DFT results

* tetragonal Ge2Ni2PdPt in P4mm, Si incorporated on the Ge sublattice (SiGe) (next to 4 Ni, 1 Pd and 4 Pt), substituted fraction x = 1/8: r²SCAN+SOC N(E) within ~0.4 eV of EF 0.231 states/eV per atom
* orthorhombic Ge4IrLa2Ni3 in Cmm2, In incorporated on the Ge sublattice (InGe) (next to 2 Ir and 2 Ni), substituted fraction x = 1/12: DFT (PBEsol) N(E) within ~0.4 eV of EF 0.686 states/eV per atom
* monoclinic C7HfNb2Ta4 in C2/m, neutral vacancy on the Ta sublattice (VTa) (site 2 of 2), periodic cell with 28 atoms: r²SCAN+SOC N(E) within ~0.4 eV of EF 0.250 states/eV per atom
* C15 TaV2 in Fd-3m, Ag incorporated on the vanadium sublattice (Ag_V), substituted fraction x = 1/16: DFT (PBEsol) N(E) within ~0.4 eV of EF 0.861 states/eV per atom
* trigonal Ag9In5 in P3m1, Cd incorporated on the In sublattice (CdIn) (site 4 of 5), with 6.67% cadmium: DFT (PBEsol) N(E) within ~0.4 eV of EF 0.322 states/eV per atom
* tetragonal Al3Cu in I4/mmm, Hg incorporated on the Al sublattice (HgAl) (site 1 of 2), substituted fraction x = 1/24: hybrid DFT (HSE06) N(E) within ~0.4 eV of EF 0.311 states/eV per atom
* Mg5Rh6Cu in C2/m, Au substituting for Rh (next to 2 Cu, 6 Mg and 6 Rh), 1 in 12: vdW-DF3-opt1 N(E) within ~0.4 eV of EF 0.777 states/eV per atom
* tetragonal PdPt4Ru in P4/mmm: hybrid DFT (HSE06) N(E) within ~0.4 eV of EF 0.939 states/eV per atom
* Ca3Ga5 in P21/m, Zn substituting for Ga (site 1 of 3), 1 in 20: r²SCAN+SOC N(E) within ~0.4 eV of EF 0.283 states/eV per atom
* L12 Co3V, Bi incorporated on the vanadium sublattice (Bi_V), substituted fraction x = 1/8: DFT (PBEsol) N(E) within ~0.4 eV of EF 1.097 states/eV per atom
* tetragonal AlInZr2 in I-4m2, Cd incorporated on the In sublattice (CdIn), with 11.1% cadmium: hybrid DFT (HSE06) N(E) within ~0.4 eV of EF 0.447 states/eV per atom
* monoclinic O7Ti6 in C2/m, N incorporated on the O sublattice (NO) (site 3 of 4), substituted fraction x = 1/14: r²SCAN+D3(BJ)-ATM N(E) within ~0.4 eV of EF 0.405 states/eV per atom
* cubic CoMoNbTi in F-43m: PBEsol+SOC N(E) within ~0.4 eV of EF 0.710 states/eV per atom
* orthorhombic Cu3NiRu5 in Imm2: WC N(E) within ~0.4 eV of EF 0.970 states/eV per atom
* A15 IrTi3, Al incorporated on the Ti sublattice (AlTi), substituted fraction x = 1/24: r²SCAN+SOC N(E) within ~0.4 eV of EF 1.165 states/eV per atom
* hexagonal Al2CaSi2 in P6_3/mmc, neutral vacancy on the Ca sublattice (VCa), periodic cell with 30 atoms: hybrid DFT (HSE06) N(E) within ~0.4 eV of EF 0.205 states/eV per atom